At the r2SCAN+U level, orthorhombic MnAl2O4 (No. 62) shows a maximum magnetic moment on an individual atom of 4.20 μB, a magnetization of 0.00 T and an E(lowest non-FM order) − E(FM) of -15 meV per magnetic atom. Measurements on MnAl2O4 (cubic, Fd-3m) find an ordered moment of 3.91 μB (for Mn, 4.2 K).

At the r2SCAN0 level, orthorhombic Lu2ZrO5 (No. 36) shows a magnetic moment of 0.00 μ_B/atom.

According to r2SCAN+rVV10, monoclinic BeCdAs4 (No. 7) has a shear modulus μ of 33 GPa and an E-modulus of 84 GPa.

At the HSE level, ReO3F (P2/c) shows a calculated smallest direct gap of 4.58 eV and a calculated electronic band gap E_g with SOC included of 4.48 eV.